First-principles data

## Mn2O6Pt (P42/mnm, #136)
r²SCAN+U results
formation enthalpy: -1.46 eV per atom